ferroelectric LiTaO<sub>3</sub> in R3c, #161, under uniaxial strain of +2% in the [1-100] direction, other dimensions fixed | r2SCAN meta-GGA (remark: doubtful) | reciprocal of the direction-averaged inverse hole effective mass: 2.180 m_0
HP1-SiS<sub>2</sub>, -2.4% strain applied along the [001] axis | r2SCAN+D3(BJ) | reciprocal of the direction-averaged inverse hole effective mass: 1.363 m_0 | elastic strain energy: 2.372 meV/atom | uniaxial stress (tension positive): -1.322 GPa
BaHTeI in P6<sub>3</sub>mc, #186 | r2SCAN meta-GGA | reciprocal of the direction-averaged inverse hole effective mass: 1.190 m_0 | shear modulus (VRH average): 3.76 GPa | polycrystalline Young's modulus (Hill): 10.29 GPa | elastic constant C<sub>11</sub>: 20.37 GPa | elastic constant C<sub>12</sub>: 17.72 GPa
Cs2SnBrCl3I2 in Amm2 | r2SCAN meta-GGA | reciprocal of the direction-averaged inverse hole effective mass: 0.877 m_0 | energy difference ΔE with respect to the Fmm2 ordered configuration: 6.100 meV/atom
C<sub>12</sub>H<sub>4</sub>I<sub>4</sub>Te<sub>2</sub>S<sub>4</sub> in P-1, #2 | HSE06+D3(BJ) (remark: doubtful) | reciprocal of the direction-averaged inverse hole effective mass: 0.797 m_0
S in Cmcm, at 3 GPa | HSE06+D3 (remark: doubtful) | reciprocal of the direction-averaged inverse hole effective mass: 0.527 m_0
W3MoS8 in Imm2, at 8 GPa | optB86b-vdW | reciprocal of the direction-averaged inverse hole effective mass: 0.538 m_0
IAtCl<sub>2</sub> in P-1, #2 | rVV10 (remark: doubtful: the gap is so narrow that the bands may be inverted) | reciprocal of the direction-averaged inverse hole effective mass: 0.594 m_0
Br in Cmce | rVV10 (remark: doubtful) | reciprocal of the direction-averaged inverse hole effective mass: 2.081 m_0
Cd5ZnSSe5 in P3m1, -3% biaxial strain in the (0001) plane | GLLB-SC | reciprocal of the direction-averaged inverse hole effective mass: 0.303 m_0
IrNTe in P2<sub>1</sub>/c, #14 | r2SCAN meta-GGA | reciprocal of the direction-averaged inverse hole effective mass: 0.643 m_0 | shear modulus (VRH average): 105.6 GPa | polycrystalline Young's modulus (Hill): 267.5 GPa | ν<sub>H</sub>: 0.267 | longitudinal wave velocity of the polycrystalline aggregate: 5.290 km s⁻¹ | isotropic aggregate V<sub>S</sub>: 2.984 km s⁻¹
CaAg<sub>2</sub>S<sub>2</sub> in P-3m1, #164, P = 20 GPa | DFT-LDA | reciprocal of the direction-averaged inverse hole effective mass: 0.379 m_0 | median optical transition energy: 5.016 eV
FeSn<sub>2</sub>TaO<sub>8</sub> in Immm, #71 | r2SCAN meta-GGA (remark: not the ground state; doubtful) | reciprocal of the direction-averaged inverse hole effective mass: 2.214 m_0
Li<sub>8</sub>SnPbO<sub>8</sub> in Amm2, #38 | r2SCAN meta-GGA | reciprocal of the direction-averaged inverse hole effective mass: 1.610 m_0
Ba<sub>2</sub>MgAs<sub>2</sub> in Cmc2<sub>1</sub>, #36 | DFT (PBEsol) | reciprocal of the direction-averaged inverse hole effective mass: 0.377 m_0
CdZnSSe in R3m, +2.25% shear strain between [1-100] and [0001] | r2SCAN meta-GGA | reciprocal of the direction-averaged inverse hole effective mass: 0.374 m_0 | elastic strain energy: 0.632 meV/atom | shear stress: 0.384 GPa
CO<sub>2</sub> phase I, P = 8 GPa | r2SCAN+D3(BJ) (remark: doubtful) | reciprocal of the direction-averaged inverse hole effective mass: 2.844 m_0
C<sub>4</sub>H<sub>11</sub>NO<sub>2</sub>S in Pmn2<sub>1</sub>, #31 | r2SCAN+rVV10 | reciprocal of the direction-averaged inverse hole effective mass: 1.493 m_0
In<sub>6</sub>WO<sub>12</sub> in R-3, #148, +1.2% strain applied along the [0001] axis | DFT (PBEsol) | reciprocal of the direction-averaged inverse hole effective mass: 8.590 m_0 | elastic strain energy: 0.950 meV/atom | uniaxial stress (tension positive): 2.244 GPa
GeBiSbSe<sub>4</sub>, ultrathin sheet | DFT (PBEsol) (remark: doubtful) | reciprocal of the direction-averaged inverse hole effective mass: 0.435 m_0
ZnHgS<sub>2</sub> in P3m1, #156, P = 2 GPa | SCAN | reciprocal of the direction-averaged inverse hole effective mass: 0.287 m_0
C<sub>12</sub>H<sub>12</sub>N<sub>2</sub>Te<sub>2</sub> in P-1, #2, P = 6 GPa | rVV10 (remark: doubtful: the cell isn't fully relaxed) | reciprocal of the direction-averaged inverse hole effective mass: 0.656 m_0
CsCuF<sub>6</sub> in R-3, #148, (10-10) biaxial strain, ε = +1% | DFT (PBEsol) (remark: doubtful) | reciprocal of the direction-averaged inverse hole effective mass: 8.972 m_0
BaCaZnSe<sub>3</sub> in P1, #1, ordered, space group P1, 67% unlike pairs | r2SCAN meta-GGA | reciprocal of the direction-averaged inverse hole effective mass: 0.541 m_0 | energy difference ΔE with respect to the Cmcm ordered configuration: 98.19 meV/atom